First-principles data

The (100) surface of orthorhombic intermetallic Ca6Pd5 [Immm, no. 71] was studied in r2SCAN meta-GGA, where its surface energy equals 0.75 J/m2.

The (111) surface of RuAl4 [P-421c] was studied in r2SCAN meta-GGA, where its surface energy equals 1.50 J/m2.

Within r2SCAN meta-GGA, the (301) surface of orthorhombic Ce2Te3 (cerium telluride) [Pnma, no. 62] is found to have a surface energy of 0.51 J/m2.

Within DFT (PBEsol), the (133) surface of AlSn15O32 [Fmmm] is found to have a surface energy of 1.42 J/m2.

Within r2SCAN meta-GGA, the (132) surface of Cd3TeSe2 [Imm2] is found to have a surface energy of 0.32 J/m2.

Within r2SCAN meta-GGA, the (001) surface of monoclinic K4(CO3)2·3H2O [C2/c, no. 15] (remark: perhaps lowered by a distortion) is found to have a surface energy of 0.36 J/m2.

Within r2SCAN meta-GGA, the (02-3) surface of triclinic Gd8CoAl7O24 (gadolinium cobalt aluminum oxide) [P-1, no. 2] is found to have a surface energy of 1.59 J/m2.

The (001) surface of orthorhombic SrLaInO4 (strontium lanthanum indium oxide) [Pnma, no. 62] was studied in r2SCAN meta-GGA, where its surface energy equals 1.00 J/m2.